Computed values

Within G0W0@ωB97X-D3(BJ)//ωB97X-D3(BJ), gaseous SiHFBr2 (name: dibromofluorosilane) (remark: not checked against measurements) is found to have a negative of the energy of occupied level 10 relative to vacuum, counted from the highest, degenerate levels grouped of 24.6 eV, a negative of the energy of occupied level 11 relative to vacuum, counted from the highest, degenerate levels grouped of 25.2 eV and a negative of the energy of occupied level 12 relative to vacuum, counted from the highest, degenerate levels grouped of 37.9 eV.
The band of the C-C stretch of CH3 bonded to C (mixed with the C-C stretch of CH2 bonded to C and Si; one mode per cell) at the reacting site before the step O-H* + O-Si(nPr)Cl2* → (O)2Si(nPr)Cl* + HCl (earlier: Si(nPr)Cl3 binds at O-H and loses Cl as HCl) on SiO2 (amorphous, surface OH: 4.1 nm⁻²) (lateral cell size 1.5 nm²) was studied in rev-vdW-DF2 (remark: one small patch, and a learned potential made the glass), where its average length of the stretching bonds equals 1.528 Å.
scandium- and hydrogen-doped tetragonal Hf0.5Zr0.5O2 (space group P42/nmc) with Sc on 3.12% of the cation sites and H on 1.56% of the anion sites (σ = 0, single SQS configuration, Zr16Hf15ScO63H) was studied in HSE06 on r²SCAN+rVV10 geometries (remark: the same calculation in r2SCAN+rVV10 missed its lab check), where its E − E_Pca2_1 equals 52.2 meV per formula unit.
Within r²SCAN+rVV10, a free-standing (110) film of 6 cation layers cut from rutile (P42/mnm) TiO2 (2×1 cell, bare, doped with 2 Ga for Ti and 1 O vacancy per 38 Å² cell, dopants in the outermost cation layer) (remark: not checked against measurements) is found to have a solution energy (taking up β-Ga2O3 and giving off rutile TiO2) of 0.644 eV per Ga and a dopant-induced shift in the vacuum-level step ΔE_vac (dopant side minus far side) of -0.34 eV.